DFT results

* cubic SrAg3 [Pm-3m]: DFT (PBEsol) (remark: doubtful: the cell and its end members may not have kept one structure) ΔH_mix from the Fm-3m end members Sr and Ag 23.28 meV per atom